NiBe3Mg3O8 (space group C2/m) by HSE06 -> density 3.900 g/cm³, mean distance to the nearest neighbour 1.901 Å, lattice constant a 7.843 Å, lattice constant b 7.947 Å, lattice constant c 5.471 Å, β of the conventional cell 134.3 °
YLa3Te4O4 (space group C2) by PBEsol -> volume 22 Å³ per atom
Bi2SSe2 (space group Pnma), (001) surface, 17.3 Å thick film by r²SCAN -> electron affinity 4.2 eV
SnAuNi2 (space group I4/mmm), (101) surface, 8.8 Å thick film by PET-OMat-S (machine-learned potential) -> surface energy 0.9 J/m²
SnTi3O8 (space group P2), As(O) (site 2 of 4), sublattice concentration 1/16 by PBEsol -> substitution energy 7.2 eV
SnIn3 (space group I4/mmm) by HSE06 (remark: doubtful) -> density of states within about 0.4 eV of the Fermi level 0.351 states/eV per atom
CaB2SnO6 (space group R-3), neutral H interstitial, 40-atom cell, from the pure elements by LDA (remark: doubtful: it includes the strain energy of another functional's geometry) -> defect formation energy 1.1 eV
ReRb2Br6 (space group Fm-3m), (110) surface, 11.1 Å thick film by r²SCAN (remark: not the ground state) -> net moment 0.3 μB per atom
VCr3Fe10 (space group Amm2) by MACE-MPA-0 (machine-learned potential) -> energy of formation 0.0 eV per atom
SnInAu (space group Cm), Zn(In) (site 2 of 4), sublattice concentration 1/12 by PBEsol -> lattice constant a 8.017 Å, lattice constant b 4.626 Å, lattice constant c 15.64 Å, mean distance from the doped site to its 4 nearest neighbours 2.769 Å, change in volume per atom -0.922 %
EuPdGe3 (space group I4mm), (100) surface, 8.9 Å film by HISS -> density of states within about 0.2 eV of the Fermi level 0.301 states/eV per atom, largest spin moment on one atom 6.970 μB
NiAl (space group P213) by r²SCAN -> lattice constant a 4.575 Å, density 5.941 g/cm³, mean distance to the nearest neighbour 2.389 Å, mean distance from Ni to its 7 nearest neighbours 2.451 Å [experiment: NiAl (Pm-3m): density 5.86 g/cm³]